Computed values

regular Hf atom (as a self-trapping site) near the interface of amorphous HfO2 on amorphous SiO2, d = 0.9 Å from interface 2 into a-HfO2, local coordination 5 × O / hybrid DFT (HSE06) (remark: one site in one model; shallow levels aren't counted) / stable charge across the gap of amorphous HfO2: 0.00 e